1. Ta₂PtAl₃ (space group P6₃/mmc, No. 194): LDA density of states N(E) averaged over approximately EF ± 0.4 eV 0.389 states/eV per atom